First-principles data

## gaseous CuF(dmap), name: (1-dimethylamino-2-propoxo)fluorocopper
B2GP-PLYP-D3(BJ)//ωB97X-D3(BJ) results
remark: not checked against measurements; a ground state's spin is unsure; the ion is at best metastable
adiabatic ionization energy (AIE): 8.74 eV

## gaseous Ru(NMe2), name: (dimethylamido)ruthenium
B2GP-PLYP-D3(BJ)//ωB97X-D3(BJ) results
remark: not checked against measurements; a ground state's spin is unsure
adiabatic ionization energy (AIE): 6.78 eV

## gaseous RuF(OH), name: fluoro(hydroxo)ruthenium
ωB97M-V//ωB97X-D3(BJ) results
remark: not checked against measurements; a ground state's spin is unsure
adiabatic ionization energy (AIE): 9.46 eV

## gaseous Co2(CO)8, name: dicobalt octacarbonyl
r2SCAN-D4//ωB97X-D3(BJ) results
remark: not checked against measurements; the double hybrid and the other functionals disagree
adiabatic IP (cation undergoes rearrangement): 7.91 eV
vertical EA: 1.54 eV
AEA (anion rearranges): 2.42 eV

## gaseous LaCl(NEtMe), name: chloro(ethylmethylamido)lanthanum
ωB97M-V//ωB97X-D3(BJ) results
remark: not checked against measurements
adiabatic ionization energy (AIE): 4.98 eV

## gaseous SeEt2, name: diethylselenium
CCSD(T)//ωB97X-D3(BJ) results
remark: not checked against measurements
adiabatic ionization energy (AIE): 8.08 eV

## gaseous GaMeCl2, name: dichloro(methyl)gallium
PBE0-D3(BJ)//ωB97X-D3(BJ) results
remark: not checked against measurements
adiabatic ionization energy (AIE): 10.18 eV
adiabatic electron affinity: 1.15 eV
VDE of the anion: 2.34 eV

## gaseous ZrCl(OtBu), name: (tert-butoxo)chlorozirconium
ωB97M-V//ωB97X-D3(BJ) results
remark: not checked against measurements; a ground state's spin is unsure
adiabatic ionization energy (AIE): 6.21 eV